transition-state theory on rev-vdW-DF2//r²SCAN+rVV10 gives the reaction C6H6O3P* + H* → PhPO3H2 at a full inhibitor layer of phenylphosphonic acid (bound by PhPO3H2 + OH* → PC6H6O3* + H2O; 3.6 per nm²) on amorphous Al2O3 film surface with an areal OH density of 7.2/nm² (1.11 nm² cell) (remark: r2SCAN+rVV10 missed its lab check on layers' densities and losses; one patch of a glass that a learned potential made; the saddle may be that of another motion; the slab has a lower form; with estimated vibrations) a log10 of the rate constant of the forward reaction in s⁻¹ (250 °C) of -1.4. transition-state theory on HSE06-D3(BJ)//r²SCAN+rVV10 gives the reaction C8H11O3Si* + H* → C8H12O3Si at a full inhibitor layer of trimethoxy(phenyl)silane (bound by SiPh(OMe)3 + H* → SiC8H11O2* + CH4O; 2.1 per nm²) on amorphous SiO2 with 4.1 OH per nm² (1.45 nm² cell) (remark: r2SCAN+rVV10 missed its lab check on layers' densities and losses; one patch of a glass that a learned potential made; the reference surface relaxed to a lower form; the slab has a lower form; with estimated vibrations) a log10 of the rate constant of the forward reaction in s⁻¹ (250 °C) of -3.9.